{"formula": "InGaZnO4 (amorphous)", "case": "O atom (bonded to 1 In, 1 Ga and 1 Zn; 3.20 Å from the defect) at interstitial H (charge -1; as a hydroxyl; nearest metals Zn at 2.4 Å, Ga at 2.4 Å, Zn at 2.7 Å, In at 3.1 Å and In at 3.3 Å)", "xc": "r2SCAN meta-GGA", "remark": "not checked against measurements; a learned potential made the glass; metals trap two of the electrons, and in HSE06 such forms are almost never as stable as charge +1; includes a lasting rearrangement of the glass; without the cell's charged background, about 0.2 eV higher per unit of positive charge; with the core hole its sign may differ", "initial-state O 1s core-level binding energy shift relative to the O average in the defect-free film [eV]": -0.29, "O 1s BE shift (initial state only, same atom, defective minus pristine) [eV]": -0.29}